DFT results

Compound  Symmetry  Theory  Remark  Result
cubic Pt1 Sn1 Ta6  Pm-3  r²SCAN  -  DOS near EF (about ±0.4 eV) 1.058 states/eV per atom
TaV2Mn3  P4/mmm  GGA-PBEsol  without LO-TO splitting  top zone-centre optical mode 374 1/cm
trigonal Ag2 Al2 Ga4 Mg3  P-3m1  GGA-PBEsol  -  DOS near EF (about ±0.4 eV) 0.293 states/eV per atom
rhombohedral As1 Hf1 P1 Zr1  R3m  r²SCAN  -  cell volume per atom 19 Å3/atom